First-principles data

With optB88-vdW on rev-vdW-DF2 geometries, we obtain for an ordered monolayer of the silanetriol C4H12O3Si (O-H* + R-Si(OH)3 → O-Si(OH)2R* + H2O, R = butyl) on hydroxylated rutile SnO2(110), with 4.7 terminal OH and 4.7 bridging OH per nm² (2-molecule cell, 3.11 molecules/nm²) (remark: this kind of calculation missed its lab check; sensitive to the slab's thickness; such changes were mostly too negative; the silanes aren't cross-linked; includes a rearrangement of the surface) a change in work function on coating (the step in the vacuum level, with no band bending) of -0.05 eV.

With optB88-vdW on rev-vdW-DF2 geometries, we obtain for an ordered monolayer of the amine C8H19N (R-NH2 → RNH2*, R = octyl) on bare Pd(111) substrate (1-molecule cell, 3.81 molecules/nm²) (remark: this kind of calculation missed its lab check; r2SCAN+rVV10's magnetism here may be an artefact; such changes were mostly too negative; noisy by about 0.05 eV) a change in work function on coating of -2.75 eV.

With rev-vdW-DF2, we obtain for an ordered monolayer of the alkyne C10H18 (R-C≡CH → RCC* + ½ H2, R = octyl) on bare Al(111) substrate (1-molecule cell, 4.84 molecules/nm²) (remark: this kind of calculation missed its lab check; such changes were mostly too negative; a thicker slab binds a little more weakly) a change in work function on coating of -1.44 eV.

With optB88-vdW on rev-vdW-DF2 geometries, we obtain for an ordered monolayer of the carboxylic acid C8H8O2 (R-COOH → RCOO* + H*, R = benzyl, H* on a surface anion) on bare AlN(10-10) (4.32 molecules per nm², 2 per cell) (remark: this kind of calculation missed its lab check; such changes were mostly too negative) a change in work function on coating (the step in the vacuum level, with no band bending) of -0.78 eV.

With BEEF-vdW on rev-vdW-DF2 geometries, we obtain for an ordered monolayer of the sulfonic acid C4H10O3S (R-SO3H → RSO3* + ½ H2, R = butyl) on bare Ta(110) substrate (2-molecule cell, 5.21 molecules/nm²) (remark: this kind of calculation missed its lab check; such changes were mostly too negative) a change in work function on coating of -2.59 eV.

With r²SCAN+rVV10 on rev-vdW-DF2 geometries, we obtain for an ordered monolayer of the sulfonic acid C10H5F17O3S (R-SO3H → RSO3* + H*, R = 1H,1H,2H,2H-perfluorodecyl, H* on a surface anion) on bare monoclinic ZrO2(001) (2.48 molecules per nm², 2 per cell) (remark: this kind of calculation missed its lab check; such changes were mostly too negative; the surface may rebuild to a lower form; includes a rearrangement of the surface) a change in work function on coating (the step in the vacuum level, with no band bending) of -0.20 eV.

Calculations on an ordered monolayer of the alkene C10H20 (Si-H* + R-CH=CH2 → Si-CH2CH2R*, R = octyl) on Si(110) with every atop Si site capped by one H atom (2-molecule cell, 4.79 molecules/nm²) with r²SCAN+rVV10 on rev-vdW-DF2 geometries (remark: this kind of calculation missed its lab check; such changes were mostly too negative) yield a change in work function on coating (the step in the vacuum level, with no band bending) of -0.75 eV.

Calculations on an ordered monolayer of the carboxylic acid C12H25NO2 (R-COOH → RCOO* + H*, R = 11-aminoundecyl, H* on a surface anion) on bare anatase TiO2(101) slab (2-molecule cell, 5.17 molecules/nm²) with optB88-vdW on rev-vdW-DF2 geometries (remark: this kind of calculation missed its lab check; such changes were mostly too negative) yield a change in work function on coating (the step in the vacuum level, with no band bending) of -0.43 eV.

With optB88-vdW on rev-vdW-DF2 geometries, we obtain for an ordered monolayer of the alkyne C10H18 (R-C≡CH → RCC* + ½ H2, R = octyl) on bare Ir(111) substrate (2-molecule cell, 4.49 molecules/nm²) (remark: this kind of calculation missed its lab check; such changes were mostly too negative; noisy by about 0.05 eV) a change in work function on coating of -1.86 eV.

With r²SCAN+rVV10 on rev-vdW-DF2 geometries, we obtain for an ordered monolayer of the phosphonic acid C4H11O3P (R-PO(OH)2 → RPO3H* + ½ H2, R = butyl) on unfunctionalized ZrN(100) (1-molecule cell, 4.77 molecules/nm²) (remark: this kind of calculation missed its lab check; such changes were mostly too negative) a change in work function on coating of 0.32 eV.

Calculations on an ordered monolayer of the carboxylic acid C5H10O2 (R-COOH → RCOO* + ½ H2, R = butyl) on unfunctionalized NiAl(110) (2-molecule cell, 3.46 molecules/nm²) with r²SCAN+rVV10 on rev-vdW-DF2 geometries (remark: this kind of calculation missed its lab check; such changes were mostly too negative) yield a change in work function on coating of -1.67 eV.

Calculations on an ordered monolayer of the phosphonic acid C6H6F9O3P (R-PO(OH)2 → RPO3H* + ½ H2, R = 1H,1H,2H,2H-perfluorohexyl) on bare Rh(111) substrate (1-molecule cell, 2.68 molecules/nm²) with BEEF-vdW on rev-vdW-DF2 geometries (remark: this kind of calculation missed its lab check; such changes were mostly too negative) yield a change in work function on coating of 0.09 eV.

With BEEF-vdW on rev-vdW-DF2 geometries, we obtain for an ordered monolayer of the phosphonic acid C11H23O3P (R-PO(OH)2 → RPO3H* + H*, R = undec-10-enyl, H* on a surface anion) on bare w-ZnO(10-10) (1-molecule cell, 2.98 molecules/nm²) (remark: this kind of calculation missed its lab check; such changes were mostly too negative) a change in work function on coating (the step in the vacuum level, with no band bending) of -0.34 eV.

With BEEF-vdW on rev-vdW-DF2 geometries, we obtain for an ordered monolayer of the thiol C11H25NS (R-SH → RS* + ½ H2, R = 11-aminoundecyl) on bare Ni(111) substrate (1-molecule cell, 4.81 molecules/nm²) (remark: this kind of calculation missed its lab check; such changes were mostly too negative) a change in work function on coating of -2.19 eV.

With optB88-vdW on rev-vdW-DF2 geometries, we obtain for an ordered monolayer of the carboxylic acid C11H5F17O2 (R-COOH → RCOO* + H*, R = 1H,1H,2H,2H-perfluorodecyl, H* on a surface anion) on bare hexagonal La2O3(0001) (2-molecule cell, 2.99 molecules/nm²) (remark: this kind of calculation missed its lab check; such changes were mostly too negative; includes a rearrangement of the surface) a change in work function on coating (the step in the vacuum level, with no band bending) of -0.03 eV.

With BEEF-vdW on rev-vdW-DF2 geometries, we obtain for an ordered monolayer of the thiol C18H38S (R-SH → RS* + H*, R = octadecyl, H* on a surface anion) on clean α-Al2O3(0001) surface (1-molecule cell, 2.56 molecules/nm²) (remark: this kind of calculation missed its lab check; such changes were mostly too negative) a change in work function on coating (the step in the vacuum level, with no band bending) of 0.89 eV.

With rev-vdW-DF2, we obtain for an ordered monolayer of the phosphonic acid C6H7O3P (R-PO(OH)2 → RPO3H* + H*, R = phenyl, H* on a surface anion) on unfunctionalized RuO2(110) (2-molecule cell, 5.1 molecules/nm²) (remark: this kind of calculation missed its lab check; r2SCAN+rVV10's magnetism here may be an artefact; such changes were mostly too negative; not every molecule is bonded to the surface; protons moved, so the layer isn't quite the equation's product; without spin, though the layer may be magnetic) a change in work function on coating of -1.22 eV.

With BEEF-vdW on rev-vdW-DF2 geometries, we obtain for an ordered monolayer of the thiol C10H5F17S (R-SH → RS* + ½ H2, R = 1H,1H,2H,2H-perfluorodecyl) on bare Ti(0001) (2.25 molecules per nm², 1 per cell) (remark: this kind of calculation missed its lab check; r2SCAN+rVV10's magnetism here may be an artefact; such changes were mostly too negative; without spin, though the layer may be magnetic) a change in work function on coating of -0.68 eV.

Calculations on an ordered monolayer of the amine C4H11N (R-NH2 → RNH2*, R = butyl) on bare Nb(110) substrate (2-molecule cell, 5.21 molecules/nm²) with BEEF-vdW on rev-vdW-DF2 geometries (remark: this kind of calculation missed its lab check; such changes were mostly too negative) yield a change in work function on coating of -2.73 eV.

Calculations on an ordered monolayer of the carboxylic acid C7H6O2 (R-COOH → RCOO* + H*, R = phenyl, H* on a surface anion) on bare MgO(100) (4.55 molecules per nm², 2 per cell) with r²SCAN+rVV10 on rev-vdW-DF2 geometries (remark: this kind of calculation missed its lab check; such changes were mostly too negative) yield a change in work function on coating (the step in the vacuum level, with no band bending) of 0.48 eV.

Calculations on an ordered monolayer of the phosphonic acid C18H39O3P (R-PO(OH)2 → RPO3H* + ½ H2, R = octadecyl) on bare Co(0001) substrate (1-molecule cell, 3.81 molecules/nm²) with rev-vdW-DF2 (remark: this kind of calculation missed its lab check; such changes were mostly too negative) yield a change in work function on coating of -1.50 eV.

Calculations on an ordered monolayer of the phosphonic acid C6H7O3P (R-PO(OH)2 → RPO3H* + H*, R = phenyl, H* on a surface anion) on bare (010) facet of the β polymorph of Ga2O3 (1-molecule cell, 1.46 molecules/nm²) with BEEF-vdW on rev-vdW-DF2 geometries (remark: this kind of calculation missed its lab check; such changes were mostly too negative; protons moved, so the layer isn't quite the equation's product) yield a change in work function on coating (the step in the vacuum level, with no band bending) of 0.75 eV.

With rev-vdW-DF2, we obtain for an ordered monolayer of the thiol C10H5F17S (R-SH → RS* + ½ H2, R = 1H,1H,2H,2H-perfluorodecyl) on bare Cu(110) substrate (2-molecule cell, 3.72 molecules/nm²) (remark: this kind of calculation missed its lab check; without the metal adatoms that real thiolates bind; such changes were mostly too negative; a thicker slab binds a little more weakly) a change in work function on coating of 0.78 eV.

With r²SCAN+rVV10 on rev-vdW-DF2 geometries, we obtain for an ordered monolayer of the sulfonic acid C4H10O3S (R-SO3H → RSO3* + H*, R = butyl, H* on a surface anion) on bare m-HfO2(-111) surface (1-molecule cell, 2.29 molecules/nm²) (remark: this kind of calculation missed its lab check; such changes were mostly too negative) a change in work function on coating (the step in the vacuum level, with no band bending) of -1.63 eV.

Calculations on an ordered monolayer of the amine C6H7N (R-NH2 → RNH2*, R = phenyl) on bare Ru(10-10) (4.36 molecules per nm², 2 per cell) with BEEF-vdW on rev-vdW-DF2 geometries (remark: this kind of calculation missed its lab check; such changes were mostly too negative) yield a change in work function on coating of -2.10 eV.

Calculations on an ordered monolayer of the carboxylic acid C7H5F9O2 (R-COOH → RCOO* + ½ H2, R = 1H,1H,2H,2H-perfluorohexyl) on bare Pt(111) substrate (1-molecule cell, 3.75 molecules/nm²) with r²SCAN+rVV10 on rev-vdW-DF2 geometries (remark: this kind of calculation missed its lab check; such changes were mostly too negative) yield a change in work function on coating of 0.05 eV.

With optB88-vdW on rev-vdW-DF2 geometries, we obtain for an ordered monolayer of the phosphonic acid C12H27O3P (R-PO(OH)2 → RPO3H* + ½ H2, R = dodecyl) on bare tetragonal W2N(001), of the β-Mo2N type (2-molecule cell, 3.64 molecules/nm²) (remark: this kind of calculation missed its lab check; such changes were mostly too negative; noisy by about 0.05 eV) a change in work function on coating of -1.93 eV.